First-principles data

[DFT-PBEsol] monoclinic hafnium zirconium cobalt arsenide (HfZrCoAs) in P2_1/m, (100) surface, film thickness 9.9 Å: work function = 4.1 eV
[DFT-r2SCAN] hexagonal intermetallic Au4Ag7 in P-6m2, gold-site cadmium (Cd_Au) (11-fold site), 1 out of 16: near-Fermi-level density of states (DOS, window half-width ≈ 0.4 eV) = 0.277 states/eV per atom